Calculated properties

bare W(110) versus amorphous Si3N4 with 4.3 NH2 and 4.3 NH per nm², initial uptake of HfI4 after the inhibitor acetic acid (100 Pa; a layer with a one-molecule gap in each cell wherever it stays), precursor at 10 Pa / transition-state theory on rev-vdW-DF2//r2SCAN+rVV10 (no better than guessing on published processes) (remark: this method missed its lab check on sticking probabilities; first steps on ideal surfaces, not a film's selectivity; one patch of a glass that a learned potential made; the limits are for a further step that takes 1 s or no time; the slab has a lower form; this approach missed its lab check on selectivity; uptake on Si3N4 is rough; uptake on W(110) is rough) / lower limit of log10 of the uptake rate on W(110) over that on Si3N4 (150 °C): -32.8 / lower limit of log10 of the uptake rate on W(110) over that on Si3N4 (250 °C): -23.2 / lower limit of log10 of the uptake rate on W(110) over that on Si3N4 (350 °C): -21.5 / upper limit of log10 of the uptake rate on W(110) over that on Si3N4 (150 °C): -14.3 / upper limit of log10 of the uptake rate on W(110) over that on Si3N4 (250 °C): -11.6 / upper limit of log10 of the uptake rate on W(110) over that on Si3N4 (350 °C): -9.7